Sc₂InN₃ (P3̄m1) / TPSS / electron effective mass: 0.51 electron masses
CdBe₂N₂ (P3̄m1), lattice parameters set to MgBe₂N₂ values / rSCAN / electron effective mass: 0.54 electron masses
ordered Hf₀.₂₅Zr₀.₂₅Ti₀.₅O₂ (Cm), shear strain of +2.25% between the [010] and [100] directions / r²SCAN (remark: doubtful) / electron effective mass: 2.37 electron masses
karrooite (MgTi2O5) (Cmcm), +1% biaxial strain in the (100) plane / PBE (remark: doubtful) / electron effective mass: 1.82 electron masses
Sc₂Al₃BN₆ (Cm) / r²SCAN / electron effective mass: 0.81 electron masses
Sr₃HfSnO₇ (I4mm) / PBE / electron effective mass: 0.44 electron masses
Pb₃ZrTi₂O₉ (Pm), shear strain of +4.5% between the [100] and [010] directions / PBEsol (remark: doubtful) / electron effective mass: 0.81 electron masses
ordered W₀.₅Mo₀.₅S₂ (P6̄m2) / LDA / electron effective mass: 0.51 electron masses
ordered W₀.₇₅Mo₀.₂₅Se₁.₅Te₀.₅ (Pm), under biaxial strain of -2.4% in the (001) plane / PBE+D3(BJ) (remark: doubtful) / electron effective mass: 0.40 electron masses
ordered Ge₀.₂₅Si₀.₇₅O₂ (Cmmm), +2.4% biaxial (001) strain at constant perpendicular cell length / PBEsol / electron effective mass: 0.38 electron masses
Mn2P2O7 (P21/c) / RPBE (remark: not the ground state) / electron effective mass: 3.50 electron masses
B₂NP (P6̄m2), at 3 gigapascals / GFN1-xTB (tight binding) (remark: doubtful: it relaxed to a cell whose proportions differ from the given one's by over 8%) / electron effective mass: 0.73 electron masses